Calculated properties

(110)-oriented SnTaTi<sub>2</sub> surface (P4/mmm, No. 123), 7.2 Å slab; mBEEF (remark: doubtful: it includes the strain energy of another functional's geometry); surface energy σ: 1.72 J/m2
(100)-oriented NiScSi<sub>3</sub> surface (Cmmm, No. 65), 7.6 Å slab; SevenNet-0 (machine-learned potential); surface energy σ: 1.12 J/m2
ZrTa2C3 (C2/c), (010) surface, 14.3 Å film; r²SCAN; surface energy σ: 3.25 J/m2
(100)-oriented Rh<sub>3</sub>FeSc<sub>4</sub> surface (I4/mmm, No. 139), 6.7 Å slab; PET-OMat-S (machine-learned potential); surface energy σ: 1.59 J/m2
(100)-oriented Cu<sub>3</sub>Pd<sub>2</sub>Y<sub>2</sub> surface (C2/m, No. 12), 13.3 Å slab; PBEsol; surface energy σ: 1.39 J/m2
ZrAu2 (I4/mmm), (110) surface, 10.0 Å film; r²SCAN; surface energy σ: 1.16 J/m2
(110)-oriented Mn<sub>2</sub>TaSi surface (Fm-3m, No. 225), 6.2 Å slab; PBEsol; surface energy σ: 2.73 J/m2
SrHN (I4mm), (110) surface, 15.9 Å film; PET-MAD-S 1.6+D3(BJ) (machine-learned potential); surface energy σ: 0.34 J/m2
(10-10)-oriented ZrTl<sub>2</sub>F<sub>6</sub> surface (P-3m1, No. 164), 21.0 Å slab; r²SCAN; surface energy σ: 0.15 J/m2
(001)-oriented W<sub>6</sub>V<sub>5</sub>Ta surface (Immm, No. 71), 19.6 Å slab; PBEsol; surface energy σ: 3.25 J/m2
BaMg3 (P63/mmc), (0001) surface, 8.1 Å film; HSE06 (remark: doubtful: it includes the strain energy of another functional's geometry); surface energy σ: 0.47 J/m2
(11-20)-oriented CuNb<sub>2</sub>CS<sub>2</sub> surface (P3m1, No. 156), 6.6 Å slab; HSEsol (remark: doubtful: it includes the strain energy of another functional's geometry); surface energy σ: 1.57 J/m2